Formula & Symmetry & System & Theory & Remark & Surface energy [J/m²] \\
\hline
Hf2FeCu & Fm-3m & (110) surface, 6.7 Å film & r2SCAN+rVV10 & doubtful: it includes the strain energy of another functional's geometry & 2.2 \\
CoMoTaTi (110) surface & F-43m & 6.5 Å film & r2SCAN & - & 2.7 \\